Simulation summary

Within rev-vdW-DF2//r²SCAN+rVV10, the reaction O-Zr(NMe2)3* → O-Zr(NMe2)(NMeCH2)* + HNMe2 (hydrogen transfer between ligands; following O-H* + Zr(NMe2)4 → O-Zr(NMe2)3* + HNMe2; the grafted Zr is bonded to one O and one OH of the surface) on α-cristobalite SiO2(101) surface with a single-silanol density of 4.9 nm⁻² (1.63 nm² simulation cell) (remark: not checked against measurements; a lower path may exist) is found to have an activation energy of 1.30 eV. The reaction B(CH3)3(g) → B(CH3)2* + CH3* (dissociative adsorption) at two neighbouring rebonded atoms at a step's foot (bare Si and bare Si) on H-covered Si(001)-(2×1) with rebonded SB step edges, apart from the reacting sites (4.73 nm² simulation cell) was studied in rev-vdW-DF2//r²SCAN+rVV10 (remark: r2SCAN+rVV10 missed its lab check on barriers), where its transition-state energy relative to the adsorbed state equals 0.27 eV, its ΔE‡ measured from the infinitely separated reactants equals -0.57 eV and its backward reaction barrier equals 1.74 eV.